Calculations on Ba2HfZrO6 (space group P4/mmm) with DFT-PBEsol yield a computed smallest valence-to-conduction band gap at the same k-point of 3.438 eV.
Calculations on tetragonal PbTiO3 (space group P4mm) (+2% biaxial strain in the (001) plane) with DFT (r2SCAN) yield a computed smallest valence-to-conduction band gap at the same k-point of 2.612 eV.
Calculations on CsLuF4 (space group R-3m, No. 166) (keeping the RbLuF4 lattice) with PBE0@PBE yield a computed smallest valence-to-conduction band gap at the same k-point of 10.76 eV.
Calculations on Sn3Ge2SiN8 (space group Pm) (-2% biaxial strain in the (001) plane) with PBE0@PBE yield a computed smallest valence-to-conduction band gap at the same k-point of 3.113 eV.
Calculations on ordered Sn0.625Si0.375 (space group P-43m, No. 215) (keeping the Sn5Ge3 lattice) with hybrid DFT (HSE06) yield a computed smallest valence-to-conduction band gap at the same k-point of 0.242 eV.
With HSE06@PBE, we obtain for ordered Ge0.3Si0.7 (space group Imm2, No. 44) a computed smallest valence-to-conduction band gap at the same k-point of 1.363 eV.
With PBE+D3(BJ), we obtain for GaAl3As3Sb (space group Cm, No. 8) a computed smallest valence-to-conduction band gap at the same k-point of 1.096 eV.
Experiment gives unstrained GaAs (F-43m) a band gap of 1.43 eV (bulk). With DFT (r2SCAN), we obtain for wurtzite GaAs (space group P63mc) (-2.4% uniaxial strain along [1-100]) a computed smallest valence-to-conduction band gap at the same k-point of 0.902 eV.